Within PBEsol, Al4SbPAs2 [Pm] (+1.5% uniaxial strain along [001]) is found to have a lattice constant a of 7.047 Å, a b of 4.045 Å, a cell length c of 7.150 Å, a density of 3.561 g/cm^3, an average distance from each atom to its closest neighbor of 2.455 Å and a shortest bond length from As to its first coordination sphere of 2.453 Å.